Formula; Symmetry; Functional; Result
cubic NaLiSr2H6; Fm-3m, no. 225; DFT (r2SCAN); "nearest-neighbour Li–H distance 1.87 Å; nearest-neighbour Na–H distance 2.07 Å; nearest-neighbour Sr–H distance 2.79 Å"
monoclinic C2O2Cl4; P21/c, no. 14; r2SCAN+rVV10; "nearest-neighbour C–O distance 1.19 Å; nearest-neighbour C–Cl distance 1.73 Å"